With r²SCAN, we obtain for LaPd2Al10 [Fmmm] an average volume per atom of 17.1 Å³ per atom. Calculations on ZnSb4(NH3)6S7 [P-1] with DD-RSH-CAM with spin-orbit coupling yield a calculated bandgap difference (lowest direct − fundamental, DD-RSH-CAM) of 0.11 eV. Calculations on Be₈GaSn₇As₁₆(105) [I4̄, No. 82] with r²SCAN yield a surface energy σ of 0.88 J/m2. Calculations on ilmenite-type manganese metagermanate (gap: HSE06, wavelength: 589, thickness: 500) with r2SCAN with independent particles and HSE06's gap, where absorption reaches 1 per μm (remark: by direct transitions alone, 0.57 eV above the indirect gap) yield a photon energy at α = 1 × 10⁴ cm⁻¹ of 4.12 eV. With r²SCAN, we obtain for a neutral Cu vacancy in CuAlTe2 [I-42d] (Cu-rich) a formation energy E_f of 0.23 eV. With r²SCAN, we obtain for Sr₄Ga₆O₁₂Te [I4̄3m, No. 217] a heat of formation of -2.39 eV/atom. Calculations on Ho₂O₂Se(011̄1) [P3̄m1, No. 164] with HSE06, as a correction to r2SCAN+rVV10 (remark: 4f levels left out) yield an IP_HSE06 of 5.41 eV and a HSE06 electron affinity of 2.23 eV. With r²SCAN, we obtain for Co₄Ga₃Sn [R3̄m, No. 166] a G-modulus of 74 GPa and a modulus of elasticity in tension of 193 GPa. With r²SCAN, we obtain for NdB3O6 [C2/c] a heat of formation of -2.96 eV/atom. Calculations on RuNb₁₅N₂₀ [Cm, No. 8] with r²SCAN yield a density ρ of 7.31 g/cm^3, an energy above the convex hull of competing phases of 59 meV/atom, an E_coh of 6.64 eV/atom and an electronic density of states at the Fermi level N(EF) of 0.17 per eV per atom. With HSE, we obtain for CdZnS2 [P-4m2] an average volume per atom of 22.6 Å³ per atom. Calculations on ZnGaAsS [R3m, No. 160] with r2SCAN+rVV10 yield a density ρ of 4.78 g/cm^3, an energy above the convex hull of competing phases of 41 meV/atom and an E_coh of 3.37 eV/atom. Calculations on anti-CdCl2-type dicesium oxide [R3̄m, No. 166] with r2SCAN+rVV10 yield a density ρ of 4.89 g/cm^3, an energy above the convex hull of competing phases of -151 meV/atom and an E_coh of 2.66 eV/atom. In experiments on it, the density is 4.65 g/cm³ (hexagonal, 298 K) and the cohesive energy is 2.5 eV per atom. Calculations on schafarzikite-type NiSb₂O₄ with r2SCAN+U+rVV10 yield a calculated direct gap Eg^dir of 2.32 eV and a calculated Eg^SOC of 2.30 eV. With r²SCAN, we obtain for Zr₅TiN₆ [C2/m, No. 12] an average volume per atom of 11.7 Å³ per atom. Calculations on AgHg₁₂Cd₁₁O₂₄(101̄) [C2/m, No. 12] with r²SCAN yield an ionization energy of 5.20 eV. Calculations on calcium metagermanate wollastonite [P1̄, No. 2] with r²SCAN yield a density ρ of 3.67 g/cm^3, an energy above the convex hull of competing phases of 16 meV/atom and an E_coh of 5.39 eV/atom. Experiment gives it a density of 3.75 g/cm³ (wollastonite type). Calculations on Be₈Sn₇SiAs₁₆(112) [I4̄, No. 82] with r²SCAN (remark: may be polar) yield a surface energy σ of 0.96 J/m2. Calculations on ZrVO₄(010) [P2/c, No. 13] with r2SCAN+U yield an ionization energy of 6.17 eV. With HSEsol, we obtain for Ca₇CrSn₄Se₁₆ [C2/m, No. 12] a density ρ of 4.60 g/cm^3 and an energy above the convex hull of competing phases of 68 meV/atom. With r²SCAN, we obtain for Ba₇Ti₆O₁₉ [C2/m, No. 12] a heat of formation of -3.35 eV/atom. Calculations on Ir₇WN₁₆(111̄) [P1, No. 1] with r²SCAN yield a surface energy σ of 1.71 J/m2. With derived from the study of a defect (r2SCAN, against HSE06's band edges), and from the study of self-trapping (r2SCAN, with the carrier's self-interaction removed), we obtain for silicon diphosphate [P6₃/m, No. 176] a hole-to-proton replacement energy of -1.13 eV. With r²SCAN, we obtain for the (114) surface of Pt4SeS3 [P-4m2] a surface energy σ of 1.04 J/m2. With HSE, we obtain for SmZn₃P₃ [P6₃/mmc, No. 194] (remark: 4f levels left out) a calculated direct gap Eg^dir of 1.79 eV and a calculated Eg^SOC of 0.57 eV. With HSE06+D3, we obtain for ZrSe₁₅O₃₂ [Cm, No. 8] an average volume per atom of 14.3 Å³ per atom. Calculations on α-CoV2O6 [C2/m] with r2SCAN+U yield a lowest antisite pair formation energy of 2.21 eV. With r²SCAN, we obtain for YbSi2 [P6/mmm] a bulk modulus of 80 GPa. Calculations on Hf₃SnO₈ [P2, No. 3] with r²SCAN yield a degree of flatness of the equilibrium particle shape of 1.1, a largest {hkl} Wulff area fraction of 30 % and a sphericity of the Wulff shape of 0.93. Calculations on Ag₂HgGeTe₃S [Cm, No. 8] with a search for surface states (r2SCAN+rVV10) (remark: may differ on a face or cut of like energy; a learned potential puts a cut that couldn't be used 0.10 J/m² lower; a narrow gap among heavy atoms, without spin-orbit coupling) yield a calculated extension of empty surface states into the gap from the conduction band edge of 0.00 eV, a calculated extent of occupied surface states into the band gap of 0.00 eV and a calculated energy range of the band gap covered by surface states of 0.00 eV. Calculations on LiTi₂V₃O₈ [R3̄m, No. 166] with r2SCAN+U yield a first-stage gravimetric O₂ release capacity of 1.4 %. With G0W0@r2SCAN (with r2SCAN's spin-orbit coupling added), we obtain for Mg₃In₂Se₆ [R3, No. 146] a calculated lowest direct G₀W₀ quasiparticle gap including SOC of 2.56 eV and a calculated energy difference between the lowest direct and fundamental quasiparticle gaps (G₀W₀ including spin–orbit coupling) of 0.00 eV.